Task: estimate the DD-PBE0 on HSE06 geometries result for the S–Ba complex (S_O–Ba_Hf) in m-hafnium oxide (charge +1, spin 1/2, on the O site with 3 Hf at a mean 2.08 Å, about C1 symmetry, nucleus: Ba with 7 O at 2.34 to 3.36 Å and 1 S at 2.84 Å, part of the defect, 2.84 Å from the atom with the most spin) (remark: this charge is never the stable one; the isotropic part lacks core polarization).
Answer: isotropic ¹³⁷Ba hyperfine coupling a 11.4 MHz and anisotropic ¹³⁷Ba hyperfine parameter b (A∥ = a + 2b) 16.8 MHz